formula  space group  case  theory  remark  result
ordered Mg0.25Zn0.75Se  P-43m  boron at the selenium position, an ordered alloy  DFT-HSE06  -  ZPL (e⁻ capture at q = 0) 1.33 eV; d_FC (electron capture, initial charge state 0) 0.56 eV; average vibrational quantum for electron capture by a centre of charge 0 32 meV; lower-bound estimate of the Huang–Rhys parameter S for electron trapping in charge state 0 17.6; classical NMP barrier (e⁻ capture, initial charge state 0) 0.26 eV; photoluminescence peak energy for radiative recombination of a conduction-band electron with the defect in charge state 0 0.77 eV
ordered AlSb0.75As0.25  P-43m  hafnium at the aluminum position, an ordered alloy  r2SCAN+rVV10 with HSE06 band edges + a polaron self-interaction correction  this method missed its lab check on levels  ZPL for capture of a valence-band hole (initial charge state 0) 1.14 eV; relaxation energy for hole capture in charge state 0 0.08 eV; luminescence band width at 300 K for capture of a hole by the defect with charge 0 0.15 eV